Simulation summary

The (0001) facet of CrOs$_2$Ir$_4$ (P6$_3$/mmc) (slab: large) was studied in DFT (r2SCAN), where its ΔE_H* (r2SCAN) equals -0.58 eV, its ΔE_O* (r2SCAN) equals -0.34 eV and its E$_{ads}$(H) − E$_{ads}$(O) (r2SCAN) equals -0.24 eV.

Within DFT (r2SCAN), Ni$_{18}$ZnGa$_{11}$Al$_6$ (Pm) is found to have a ΔE_H* (r2SCAN) of -0.44 eV, a ΔE_Cl* (r2SCAN) of -1.20 eV and an E$_{ads}$(H) − E$_{ads}$(Cl) (r2SCAN) of 0.76 eV.

Within DFT (r2SCAN), the (100) surface of Ni7CuGe2Si2 (Pm) (slab: large) is found to have a ΔE_H* (r2SCAN) of -0.38 eV.

The (001) facet of Ti$_4$Ir$_2$Au$_2$Zn (I4/mmm) (slab: large) was studied in DFT (r2SCAN), where its ΔE_H* (r2SCAN) equals 0.37 eV, its *OH adsorption energy ΔE from r2SCAN equals 0.58 eV and its atomic hydrogen adsorption energy minus OH adsorption energy from the r²SCAN meta-GGA equals -0.20 eV.

The (001) facet of TiNi$_{14}$Si (C2/m) was studied in DFT (r2SCAN), where its ΔE_H* (r2SCAN) equals -0.74 eV, its *NH$_2$ adsorption energy ΔE from r2SCAN equals -1.03 eV and its atomic hydrogen adsorption energy minus NH$_2$ adsorption energy from the r²SCAN meta-GGA equals 0.28 eV.

Within DFT (r2SCAN), the (001) facet of Cu$_{27}$Pb$_2$Sn$_{24}$Sb$_4$ (C2/m) (slab: large) is found to have a ΔE_H* (r2SCAN) of 0.46 eV.

The (10$\bar{1}$0) facet of ordered Hf$_{0.25}$Ti$_{0.75}$N (P6$_3$/mmc) was studied in DFT (r2SCAN), where its ΔE_H* (r2SCAN) equals -1.02 eV, its ΔE_S* (r2SCAN) equals -3.06 eV and its E$_{ads}$(H) − E$_{ads}$(S) (r2SCAN) equals 2.04 eV.

Mg$_2$CuZn$_3$ (R$\bar{3}$m) (slab: large) was studied in DFT (r2SCAN), where its ΔE_H* (r2SCAN) equals -0.20 eV, its *CH$_3$ adsorption energy ΔE from r2SCAN equals 0.69 eV and its atomic hydrogen adsorption energy minus CH$_3$ adsorption energy from the r²SCAN meta-GGA equals -0.89 eV.

The (100) facet of rock-salt TiC (Fm$\bar{3}$m) (slab: large) was studied in DFT (r2SCAN), where its ΔE_H* (r2SCAN) equals -0.52 eV.

The (0001) surface of Li9Ta11N16 (R-3m) (slab: large) was studied in DFT (r2SCAN), where its ΔE_H* (r2SCAN) equals 0.12 eV.

Within DFT (r2SCAN), the (112) facet of ThNiIrGa$_2$ (P4/nmm) is found to have a ΔE_H* (r2SCAN) of -0.65 eV, a *CH$_3$ adsorption energy ΔE from r2SCAN of 0.58 eV and an atomic hydrogen adsorption energy minus CH$_3$ adsorption energy from the r²SCAN meta-GGA of -1.22 eV.

The (110) facet of ordered Hf$_{0.5}$Zr$_{1.5}$Pd (Fd$\bar{3}$m) was studied in DFT (r2SCAN), where its ΔE_H* (r2SCAN) equals -1.31 eV.

The (112) facet of Cu$_2$Cd$_5$ (Ibam) (slab: large) was studied in DFT (r2SCAN), where its ΔE_H* (r2SCAN) equals -0.03 eV.

The (111) facet of RhCdSn (F$\bar{4}$3m) was studied in DFT (r2SCAN), where its ΔE_H* (r2SCAN) equals -0.31 eV, its ΔE_S* (r2SCAN) equals -0.80 eV and its E$_{ads}$(H) − E$_{ads}$(S) (r2SCAN) equals 0.50 eV.

Within DFT (r2SCAN), the (110) facet of Fe$_5$Al$_3$B$_2$ (P4/mbm) is found to have a ΔE_H* (r2SCAN) of -0.75 eV, a *CO adsorption energy ΔE from r2SCAN of -1.98 eV and an atomic hydrogen adsorption energy minus CO adsorption energy from the r²SCAN meta-GGA of 1.22 eV.

Within DFT (r2SCAN), the (061) facet of Pd$_3$Pb$_3$Bi$_4$ (Cmcm) (slab: large) is found to have a ΔE_H* (r2SCAN) of 0.34 eV, a *CO adsorption energy ΔE from r2SCAN of -0.69 eV and an atomic hydrogen adsorption energy minus CO adsorption energy from the r²SCAN meta-GGA of 1.02 eV.